First-principles data

HgSb4 (space group P21/c) / DFT (PBE) / elastic Debye temperature: 117.2 K
Cd3ZnS4 (space group Pm), +1% biaxial strain in the (001) plane, other dimensions held / Stillinger-Weber (force field) / energy relative to the unstrained cell: 2.359 meV/atom / mean in-plane stress, positive in tension: 1.583 GPa
GeSb2SeTe3 (space group Cm) / HSE06@PBE (remark: doubtful: the step to a band edge, which was taken from another method's bands, may not hold here) / calculated band gap: 0.30 eV
sodium silver selenide NaAgSe (space group P4/nmm) / PBE+D3(BJ) / bulk modulus: 44 GPa
Pt5Al3 (space group Pbam), +2.4% biaxial strain in the (001) plane / r2SCAN+rVV10 / density of states within about 0.4 eV of the Fermi level: 0.253 states/eV per atom
AlB2N3 (space group Cmc21), at 12 GPa / DFT (PBE) / calculated band gap: 4.04 eV
ScGa2AlO6 (space group R3) / PW91 / calculated band gap: 3.61 eV
rhombohedral Al4C3, (0001)-plane biaxial strain: +3%, cell clamped out of plane / DFT (PBEsol) / hole mass (harmonic mean over directions): 0.684 m_e / energy relative to the unstrained cell: 26.67 meV/atom / mean in-plane stress, positive in tension: 11.60 GPa
AlB4N5 (space group R3m) / DFT (PBE) / calculated smallest direct gap: 3.855 eV
scandium gold iron oxide ScAu2FeO4 (space group P-3m1) / MACE-MPA-0 (machine-learned potential) (remark: not the ground state; without LO-TO splitting) / highest zone-center phonon frequency: 617 cm⁻¹
K3NaTe2O6 (space group P-3), -1.2% biaxial strain in the (0001) plane / optB86b-vdW / calculated smallest direct gap: 3.843 eV
MgBa2TeO6 (space group Fm-3m), with the lattice vectors of MgPb2TeO6 / HSE06@PBE / calculated smallest direct gap: 3.857 eV